CdMg2ZnTe4 in Pm by rev-vdW-DF2 (remark: doubtful: it includes the strain energy of another functional's geometry) -> ΔEf -0.62 eV per atom
beta-yttrium disilicate(1 1 0) in C2/m, film thickness 16.1 Å by WC -> theoretical Eg (direct) 4.313 eV
PtS in P42/mmc, (101) surface, 12.1 Å film by PET-OMat-S (machine-learned potential) -> surface energy γ 0.80 J/m^2
AgCu, (001)-cut slab, approximately 9 Å thick by DFT (LDA) -> density of states within about 0.2 eV of the Fermi energy 0.267 states/eV per atom
monoclinic magnesium metasilicate in C2/m by MACE-MPA-0 (machine-learned potential) -> arithmetic mean of the Voigt and Reuss shear moduli 57.34 GPa, Young's modulus (Voigt–Reuss–Hill average) 154.6 GPa; vs measured: MgSiO3 (Ca-poor pyroxene): shear modulus 76 GPa; MgSiO3 (phase not stated): Young's modulus 90 GPa (ceramic)
monoclinic SnGe₇C₄ in Cm, Ga_C (site 2 of 4), doped with 12.5% gallium by DFT-PBEsol -> cell length a 13.62 angstrom, b-axis lattice constant 3.510 angstrom, c lattice constant 8.724 angstrom, average nearest-neighbor distance at the 4-coordinate dopant site 2.331 angstrom, ΔV/V (per-atom volumes) 4.857 %
monoclinic RbBSe₃(0 1 0) in P2₁/c, film thickness 18.4 Å by revPBE+D3(BJ) -> electron affinity (EA) 1.98 eV
rhombohedral Li₂TaNbO₆ in R3, Ta_Nb[0], 40 atoms per supercell by PBE0@PBE -> theoretical largest energy gap near the Fermi level 6.183 eV, theoretical E_LUMO − E_HOMO 6.183 eV